Computed values

At the vdW-DF level, Cd_{Ag} in CrAg3Se4 in No. 215 (doped with 16.7% cadmium) shows a density of states within about 0.4 eV of the Fermi level of 0.396 states/eV per atom, a spin polarisation near the Fermi level of 50.98 %, a net spin moment of the cell of 3.112 μB and a largest spin moment on one atom of 2.064 μB.
According to hybrid DFT (HSE06), a neutral Ag vacancy (site 1 of 2) in CrAg3S4 in I-42m (32-atom cell) has a density of states within about 0.4 eV of the Fermi level of 0.301 states/eV per atom, a spin polarisation near the Fermi level of 74.48 %, a net spin moment of the cell of 3 μB and a largest spin moment on one atom of 1.974 μB.
At the DFT (PBEsol) level, Ca4Ag3Ge in No. 166 shows a density of states within about 0.4 eV of the Fermi level of 0.435 states/eV per atom.
According to DFT (r2SCAN), Zn_{Pd} (site 3 of 4) in keithconnite (Pd20Te7) (substitution level 1/20) has a density of states within about 0.4 eV of the Fermi level of 0.415 states/eV per atom.
At the DFT (LDA) level, Li_{Si} in yttrium disilicide (YSi2) in No. 191 (doped with 12.5% lithium) shows a density of states within about 0.4 eV of the Fermi level of 0.355 states/eV per atom.
According to DFT (r2SCAN), TiCoPtCu in No. 47 has a density of states within about 0.4 eV of the Fermi level of 0.391 states/eV per atom.
According to TASK, Ag_{In} in HfPd2In in No. 123 ((001) biaxial strain ε_∥ = +1.6% (ordered-cell indexing), 25% Ag) has a density of states within about 0.4 eV of the Fermi level of 0.487 states/eV per atom.
According to hybrid DFT (HSE06), Li2In4Bi2SeS3 in No. 5 (remark: doubtful) has a density of states within about 0.4 eV of the Fermi level of 0.075 states/eV per atom.
At the AM05 level, Rh2Ag3AuZn6 in No. 107 shows a density of states within about 0.4 eV of the Fermi level of 0.262 states/eV per atom.
At the rMS-RPBEl level, Rh5Si3 in No. 55 shows a density of states within about 0.4 eV of the Fermi level of 0.456 states/eV per atom.
At the r2SCAN+SOC level, As_{Si} in monoclinic Pt3Si (substitution level 1/8) shows a density of states within about 0.4 eV of the Fermi level of 0.313 states/eV per atom.
At the HSE06+D3(BJ) level, Ta2PdSe6 in No. 12 shows a density of states within about 0.4 eV of the Fermi level of 0.112 states/eV per atom.
According to DFT (PBEsol), a neutral Ga vacancy (8-fold site) in MnCo4Ga3 in Pmmm (32-atom cell) has a density of states within about 0.4 eV of the Fermi level of 0.739 states/eV per atom, a spin polarisation near the Fermi level of 24.42 %, a net spin moment of the cell of 16.34 μB and a largest spin moment on one atom of 2.817 μB.
According to DFT (r2SCAN), Ba4RhAs in P-1 has a density of states within about 0.4 eV of the Fermi level of 0.643 states/eV per atom.
At the r2SCAN+SOC level, Zr2MoSi6 in C222 shows a density of states within about 0.4 eV of the Fermi level of 0.264 states/eV per atom.
According to vdW-DF3-opt2, Mg3Zn3B2N6 in No. 107 has a density of states within about 0.4 eV of the Fermi level of 0.121 states/eV per atom.
According to hybrid DFT (HSE06), Sn_{Ga} in Y2ScGa2 in No. 127 (substitution level 1/12) has a density of states within about 0.4 eV of the Fermi level of 0.580 states/eV per atom.
According to HSE03, neutral V_{Ca} (13-fold site) in SrCa3Zn2 in No. 99 (supercell of 24 atoms) has a density of states within about 0.4 eV of the Fermi level of 0.776 states/eV per atom.
At the DFT (r2SCAN) level, Pd_{Cu} (next to 6 Ag and 6 Cu) in Ag2Cu7 in No. 148 (substitution level 1/28) shows a density of states within about 0.4 eV of the Fermi level of 0.287 states/eV per atom.
According to HISS, Nb2Se3Te in No. 187 has a density of states within about 0.4 eV of the Fermi level of 0.649 states/eV per atom.
According to DFT (PBEsol), Ga_{Cu} (site 2 of 2) in enargite-type Cu3SbS4 (substitution level 1/12) (remark: doubtful: the average over energy may be far from the value at the Fermi level itself, and can even change the other way) has a density of states within about 0.4 eV of the Fermi level of 0.395 states/eV per atom.
According to vdW-DF2, Fe2CoAl in No. 47 has a density of states within about 0.4 eV of the Fermi level of 0.771 states/eV per atom, a spin polarisation near the Fermi level of -16.64 % and a largest spin moment on one atom of 2.416 μB.
According to DFT (LDA), Ca2Zn3Ga4Al in No. 115 (remark: doubtful) has a density of states within about 0.4 eV of the Fermi level of 0.295 states/eV per atom.
At the r2SCAN+rVV10 level, Ru2Co3Ni in No. 6 shows a density of states within about 0.4 eV of the Fermi level of 1.016 states/eV per atom, a spin polarisation near the Fermi level of -27.13 % and a largest spin moment on one atom of 1.986 μB.
At the DFT (PBEsol) level, Ga_{As} in Ti4As3 in No. 220 (substitution level 1/12) shows a density of states within about 0.4 eV of the Fermi level of 0.728 states/eV per atom.
At the DFT (PBEsol) level, Pb_{Si} (4-fold site) in La2Au4GaSi3 in No. 115 (substitution level 1/12) shows a density of states within about 0.4 eV of the Fermi level of 0.362 states/eV per atom.
At the hybrid DFT (HSE06) level, Ga substituting for Al in Zr3RhCu2Al3 in P-62m (16.7% Ga) shows a density of states within about 0.4 eV of the Fermi level of 0.549 states/eV per atom.
At the DFT (PBEsol) level, Cr_{V} (next to 2 Ru and 6 V) in V8Ru in No. 139 (substitution level 1/24) shows a density of states within about 0.4 eV of the Fermi level of 1.161 states/eV per atom.
At the DFT (r2SCAN) level, Nb2WMo in No. 216 shows a density of states within about 0.4 eV of the Fermi level of 0.649 states/eV per atom.
According to WC, BaNiPtP3 in No. 14 has a density of states within about 0.4 eV of the Fermi level of 0.273 states/eV per atom.
At the DFT (r2SCAN) level, Ta6VMo5C2N6 in No. 99 (intermediate defect pair) shows a density of states within about 0.4 eV of the Fermi level of 0.429 states/eV per atom and an interaction energy of the pair (negative for attraction) of -0.129 eV.
At the DFT (PBEsol) level, neutral B_{i} in ScPd14Zn in No. 123 (supercell of 32 atoms) shows a density of states within about 0.4 eV of the Fermi level of 0.953 states/eV per atom.